Simulation summary

When the (110) surface of MgLaZnIn (F-43m) (5.1 Å film) is calculated with r2SCAN, the work function is 3.31 eV.

We ran r2SCAN+SOC on the (101) surface of Ta3WMo2 (P4/mmm) (9.1 Å film) and found that its work function is 3.82 eV.

When a (110)-oriented Ag2CuMg surface (Fm-3m, No. 225) (11.1 Å thin film) is calculated with HSE06, the work function is 4.22 eV.

When a (11-20)-oriented AgCu6 surface (R-3, No. 148) (10.2 Å thin film) is calculated with r2SCAN, the work function is 4.46 eV.